Formula, Case, Functional, Remark, Result
interfacial Ru in the Ir(111)/N-TiN(111) coincidence interface (N-terminated TiN), "1 solute per 1.02 nm², 16:13 surface unit cell match, twist angle 13.9°, TiN strain 0.8% and 0.8%", DFT-PBEsol, "not checked against measurements; an idealized interface, with no sites tried inside the TiN", segregation energy at the preferred site with respect to the substitutional position in bulk Ir (negative = exothermic) -0.49 eV
oxygen at the coincidence-lattice interface between Ir(111) and the N-terminated (000-1) face of wurtzite-structure AlN, "most stable interstitial site that displaces no host atom, one solute atom per 0.77 nm², matched at 4:3 surface cells, rotated by 30°, AlN strained by 1% and 1%", DFT-r2SCAN, "not checked against measurements; an idealized interface, with no sites tried inside the AlN; a lower, rearranged form isn't counted", "dopant or impurity segregation energy, bulk Ir substitutional site as zero (negative if trapped) -2.17 eV"
Mg segregated at the Σ7 (321)[-111] symmetric tilt grain boundary in fcc Ir, "solute on the roomiest Ir site, 0.83 nm² of boundary per solute atom", DFT-r2SCAN, this method missed its lab check, "dopant or impurity segregation energy, bulk Ir substitutional site as zero (negative if trapped) -0.06 eV"